Formula & Case & Theory & Remark & Infrared intensity (per cell, summed over both in-plane directions) [km/mol] \\
\hline
OH-terminated amorphous SiO$_2$ (4.1 OH nm⁻²) & band of the symmetric C-H stretch of CH3 bonded to N (2 modes per cell) at the reacting site before the step O-H* + (O)2Hf(NEtMe)2* → (O)3Hf(NEtMe)* + HNEtMe (earlier: Hf(NEtMe)4 binds at O-H and loses NEtMe as HNEtMe, then the grafted group loses NEtMe as HNEtMe to another O-H), 1.5 nm² surface cell & PBEsol & not checked against measurements; one small patch, and a learned potential made the glass; rough, from few k-points & 74 \\